formula	system	method	remark	result
a-SiO2 with an OH site density of 4.1 sites/nm²	RuO4 adsorbed on a full inhibitor layer of (dimethylamino)trimethylsilane (bound by SiMe3(NMe2) + H* → SiC3H9* + C2H7N; 2.8 per nm²), supercell area of 1.45 nm²	r²SCAN+rVV10	one patch of a glass that a learned potential made; the slab has a lower form	shortest oxygen–hydrogen distance, from the molecule to the surface 2.06 Å; height of the precursor's Ru relative to the undisturbed layer's topmost non-H atom -1.6 Å; total Bader charge of the adsorbed molecule -0.07 e
disordered RuO2 layer on Ru(0001), with 3.8 OH per nm² (a model of ruthenium's native oxide)	tricarbonyl(trimethylenemethane)ruthenium adsorbed on a full inhibitor layer of bis(dimethylamino)dimethylsilane (bound by SiMe2(NMe2)2 + H* → SiC4H12N* + C2H7N; 1.9 per nm²), less one molecule per cell,, 1.57 nm² cell	r²SCAN+rVV10	one patch of a glass that a learned potential made	shortest oxygen–hydrogen distance, from the molecule to the surface 2.22 Å; height of the precursor's Ru relative to the undisturbed layer's topmost non-H atom 0.7 Å; total Bader charge of the adsorbed molecule -0.01 e
amorphous WO3 with 4.1 OH per nm² (a model of tungsten's native oxide)	dicarbonyl(cyclopentadienyl)(ethyl)ruthenium adsorbed, 1.46 nm² cell	r²SCAN+rVV10	one patch of a glass that a learned potential made	shortest oxygen–hydrogen distance, from the molecule to the surface 1.96 Å; total Bader charge of the adsorbed molecule 0.03 e
a-Si3N4 with 4.3 F/nm² and 4.3 NH/nm²	tricarbonyl(trimethylenemethane)ruthenium adsorbed, supercell area of 1.16 nm²	r²SCAN+rVV10	one patch of a glass that a learned potential made; the slab has a lower form	shortest oxygen–hydrogen distance, from the molecule to the surface 2.23 Å; total Bader charge of the adsorbed molecule 0.02 e
amorphous Ta2O5 with 4.7 OH per nm²	Mo(CO)6 adsorbed, 1.27 nm² cell	r²SCAN+rVV10	one patch of a glass that a learned potential made; the slab has a lower form	shortest oxygen–hydrogen distance, from the molecule to the surface 2.15 Å; total Bader charge of the adsorbed molecule -0.02 e
TiN(111) with a full monolayer of O at the next-layer N lattice sites and 1/3 ML H bonded to O	tricarbonyl(cycloheptatriene)molybdenum adsorbed, supercell area of 0.93 nm²	r²SCAN+rVV10	-	shortest oxygen–hydrogen distance, from the molecule to the surface 2.11 Å; total Bader charge of the adsorbed molecule 0.03 e
amorphous Al2O3 with 7.2 OH per nm²	Mo(CO)6 adsorbed on a full inhibitor layer of pyridine (bound by pyridine → pyridine*; 0.9 per nm²), 1.11 nm² cell	r²SCAN+rVV10	one patch of a glass that a learned potential made; the slab has a lower form	shortest oxygen–hydrogen distance, from the molecule to the surface 1.87 Å; height of the precursor's Mo relative to the undisturbed layer's topmost non-H atom -0.9 Å; total Bader charge of the adsorbed molecule -0.05 e
a-HfO2 with an OH site density of 6.7 sites/nm²	tricarbonyl(trimethylenemethane)ruthenium adsorbed on a full inhibitor layer of acetylacetone (enol) (bound by Hacac + OH* → C5H7O2* + H2O; 3.3 per nm²), less one molecule per cell,, supercell area of 1.19 nm²	r²SCAN+rVV10	one patch of a glass that a learned potential made	shortest oxygen–hydrogen distance, from the molecule to the surface 2.30 Å; height of the precursor's Ru relative to the undisturbed layer's topmost non-H atom 1.5 Å; total Bader charge of the adsorbed molecule -0.02 e
a-TiO2 with an OH site density of 4.1 sites/nm²	MoO2Cl2 adsorbed on a full inhibitor layer of bis(dimethylamino)dimethylsilane (bound by SiMe2(NMe2)2 + H* → SiC4H12N* + C2H7N; 2.0 per nm²), less one molecule per cell,, supercell area of 1.46 nm²	r²SCAN+rVV10	one patch of a glass that a learned potential made	shortest oxygen–hydrogen distance, from the molecule to the surface 1.89 Å; shortest chlorine–titanium distance, from the molecule to the surface 2.57 Å; shortest molybdenum–oxygen distance, from the molecule to the surface 2.02 Å; height of the precursor's Mo relative to the undisturbed layer's topmost non-H atom -0.9 Å; total Bader charge of the adsorbed molecule -0.12 e
a-InGaZnO4 with an OH site density of 6.9 sites/nm²	Mo(CO)6 adsorbed, supercell area of 1.16 nm²	r²SCAN+rVV10	one patch of a glass that a learned potential made; the slab has a lower form	shortest oxygen–hydrogen distance, from the molecule to the surface 2.16 Å; total Bader charge of the adsorbed molecule -0.03 e